First-principles data

PET-OMat-S (machine-learned potential) predicts that ruthenium on the tin site (RuSn) in fluorite-type PtSn$_2$ (1 out of 16) has a substitution energy E$_{sub}$ of 1.69 eV.